formula & symmetry & case & expt. & functional & remark & result \\
\hline
Sc5Sb4Se & Immm & - & - & r2SCAN, for the best-conducting or the mean polarisation & above a zero of ε1 at 0.73 eV that is too damped to count & energy of the lowest plasmon for the best-conducting or the mean polarisation 16.12 eV \\
RbK2Ho(PO4)2 & #164 & - & - & HSE06 hybrid DFT & 4f levels left out & calculated least direct gap 6.88 eV \\
Sr$_3$Ga$_4$O$_9$ & No. 35 & (100)-oriented surface & - & r2SCAN meta-GGA & - & surface energy 1.31 J/m² \\
CrSbS$_3$ & No. 62 & - & - & Boltzmann equation in r2SCAN+rVV10 & without scattering by spins & ratio of the best direction's lattice thermal conductivity to the worst's at 300 K by the Boltzmann equation in r2SCAN 4.89; lattice thermal conductivity in its worst direction at 300 K by the Boltzmann equation in r2SCAN 1.57 W/(m K); mean lattice thermal conductivity in r2SCAN with dispersion forces at 300 K 3.75 W/(m K) \\
Cu2SiS3 & Cmc21 & - & - & r2SCAN meta-GGA & - & volume 17.4 Å³ per atom \\
Zn$_3$Se$_2$S & No. 9 & - & - & r2SCAN+rVV10 & - & volume 21.4 Å³ per atom \\
Ba$_3$ZnO$_4$ & No. 62 & - & - & r2SCANh & - & formation energy -2.45 eV per atom \\
GdS$_2$ & No. 14 & - & - & r2SCAN meta-GGA & - & shear modulus 46 GPa; Young's modulus 117 GPa \\
Ba$_3$TiO$_5$ & No. 140 & (301)-oriented surface & - & r2SCAN meta-GGA & may be polar & surface energy 0.78 J/m² \\
LiMgAlMo$_3$O$_{12}$ & No. 2 & - & - & r2SCAN with independent particles and HSE06's gap, at 589 nm & - & birefringence at 589 nm, if that lies below the direct gap 0.038; refractive index at 589 nm, if that lies below the direct gap 1.93 \\
Ti$_3$MoAl$_2$ & No. 164 & - & - & r2SCAN, from the Fermi surface & - & mean plasma frequency 1.62 eV \\
MnAl$_3$ & No. 139 & - & - & revTPSS & - & largest atomic moment 1.86 μB; magnetisation 0.38 T; size of the spin polarisation at Fermi level 33 %; lead of parallel spins over the best other order 14 meV per magnetic atom \\
PrTc$_4$Si$_2$ & No. 65 & - & - & r2SCAN meta-GGA & - & bulk modulus 166 GPa \\
LiNi$_2$O$_4$ & No. 74 & - & - & Boltzmann equation in r2SCAN+U & without scattering by spins & ratio of the best direction's lattice thermal conductivity to the worst's at 300 K by the Boltzmann equation in r2SCAN+U 1.26; lattice thermal conductivity in its worst direction at 300 K by the Boltzmann equation in r2SCAN+U 23.07 W/(m K); mean lattice thermal conductivity in r2SCAN+U at 300 K 25.12 W/(m K) \\
Nb$_2$VC$_2$ & No. 15 & - & - & r2SCAN meta-GGA & - & shear modulus 116 GPa; Young's modulus 298 GPa \\
NbCrSi & P-62m & - & - & DFT (PBEsol) & - & shear modulus 127 GPa; Young's modulus 320 GPa \\
Ag$_2$CuAsS$_4$ & No. 82 & - & - & r2SCAN meta-GGA & - & calculated Kane energy of the transition across the least direct gap 2.45 eV \\
Ba7W4O19 & C2/m & - & - & r2SCANh & without LO-TO splitting & highest zone-center phonon frequency 870 cm⁻¹ \\
CsMgScS3 & Cmcm & - & - & r2SCAN meta-GGA & - & density 3.12 g/cm³; energy above competing phases 34 meV/atom; cohesive energy 4.40 eV/atom \\
Tm$_{13}$In$_2$ & No. 12 & - & - & r2SCAN+rVV10, Reuss's bound at 300 K & - & Reuss bulk modulus at 300 K by r2SCAN 48.7 GPa \\
413 MAX phase AlTi$_4$N$_3$ & - & - & - & isotropic Eliashberg theory in r2SCAN & - & superconducting temperature by isotropic Eliashberg theory in r2SCAN, with any correction for spin-orbit coupling 0.0 K \\
Y$_2$AlS & No. 63 & - & - & isotropic Eliashberg theory in PBEsol & - & superconducting temperature by isotropic Eliashberg theory 0.2 K \\
Sr$_2$NbO$_4$ & No. 139 & - & - & DFT (PBEsol) & - & formation energy -2.87 eV per atom \\
InTe$_5$ & No. 8 & - & - & r2SCAN+rVV10 & - & shear modulus 5 GPa; Young's modulus 15 GPa \\
monoclinic RbTaO$_3$ & - & - & - & HSE06 hybrid DFT & - & calculated band gap 5.16 eV \\
LaGeBO$_5$ & No. 144 & - & LaGeBO5 (phase not stated): refractive index 1.8012 (single crystal, at 1152.4 nm, in the basal plane, 296 K, undoped) & HSE06, on the structure from r2SCAN, of the electrons alone, at long wavelengths & - & refractive index in HSE06 1.817; birefringence in HSE06 0.036 \\
Y$_6$CN$_2$ & No. 12 & (40$\bar{1}$)-oriented surface & - & r2SCAN+rVV10 & - & surface energy 1.34 J/m² \\
Ti$_3$ON & No. 161 & - & - & r2SCAN+rVV10 & - & volume 11.0 Å³ per atom \\
Fe$_3$Co$_4$ & No. 139 & (112)-oriented surface & - & r2SCAN meta-GGA & - & surface energy 2.88 J/m² \\
C14 HfCr$_2$ & - & gap: HSE06, wavelength: 365, period: 100, width: 30, height: 150 & - & Meep, on r2SCAN & - & wire-grid extinction ratio at 365 nm 35.3 dB; wire-grid transmittance at 365 nm 68 % \\
Zr$_5$N$_4$ & No. 87 & - & - & r2SCAN meta-GGA & - & formation energy -1.76 eV per atom \\
Cr$_2$MoO$_6$ & No. 136 & temperature: 300 & - & r2SCAN+U & without scattering by spins & lattice thermal conductivity in its best direction at 300 K by the Boltzmann equation in r2SCAN+U 24.90 W/(m K); mean lattice thermal conductivity with one isotope of each element at 300 K by the Boltzmann equation in r2SCAN+U 23.96 W/(m K); lattice thermal conductivity along a at 300 K by the Boltzmann equation in r2SCAN+U 22.47 W/(m K); lattice thermal conductivity along b at 300 K by the Boltzmann equation in r2SCAN+U 22.47 W/(m K); lattice thermal conductivity along c at 300 K by the Boltzmann equation in r2SCAN+U 24.90 W/(m K) \\